α-Al2O3, N_O–N_O complex, q = +1, S = 1/2, approximately C1 symmetry / PBEsol on HSE06 geometries / net spin on all the Al atoms 0.09 electrons / net spin on all the N atoms 0.75 electrons / net spin on all the O atoms 0.16 electrons